{"formula": "Ga vacancy near the amorphous SiO2/amorphous InGaZnO4 interface", "case": "at a depth of 2.6 Å in amorphous InGaZnO4 from interface 1", "xc": "TASK", "remark": "one site in one model; a metastable level in HSE06; the glass itself may hold the carrier; the defect moves or rebonds away from this site; includes a wider rearrangement of the stack; the same calculation in HSE06 missed its lab check", "defect level (+2/+1) above EV of a-InGaZnO4 [eV]": 0.47}